With HSE06@PBE, we obtain for GeSi4Sn(010) surface in Imm2, no. 44 (12.0 Å thick hydrogen-passivated film) an electron affinity of 3.36 eV.